DFT results

MoSn2 (I4/mcm), Al substituting for Sn, 1 in 16 by rSCAN => electronic density of states near the Fermi level (within about 0.4 eV) 0.478 states/eV per atom
Y8Ge5Te (I-4) by DFT-r2SCAN => electronic density of states near the Fermi level (within about 0.4 eV) 0.665 states/eV per atom